Crystal, Space group, Theory, Remark, Hole mass (harmonic mean over directions) [m_e]
orthorhombic MgY2O4, Cmce, vdW-DF3-opt2, doubtful, 1.783